Co3As2O8 [P21/c] by r2SCAN+U => hole mass (along b) 13 m_e, hole mass (at 23° from [10−1]) 20 m_e
Rb3VO3Se [P21/m] by r²SCAN => hole mass (along b) 4.6 m_e
Rb2AsO3F [Pnma] by r²SCAN => hole mass (along b) 3.6 m_e, hole mass (along c) 4.1 m_e
Pb2O2H2BrCl [Cm] by r²SCAN => hole mass (along a) 0.49 m_e, hole mass (along b) 3.3 m_e, hole mass (normal to the ab plane) 11 m_e
RhYF6 [R-3] by r²SCAN => hole mass (in the ab plane) 26 m_e, hole mass (along c) 11 m_e
AlRbF4 [P4/mmm] by r²SCAN => hole mass (in the ab plane) 5.2 m_e, hole mass (along c) 5.0 m_e
SnI2 [C2/m] by r2SCAN+rVV10 => hole mass (along b) 0.51 m_e, hole mass (at 16° from a) 0.80 m_e, hole mass (at 16° from the normal to the ab plane) 0.96 m_e
TlSbC2O6 [C2/c] by r2SCAN+rVV10 => hole mass (at 5° from [101]) 0.83 m_e, hole mass (along b) 2.4 m_e, hole mass (at 15° from [10−1]) 4.2 m_e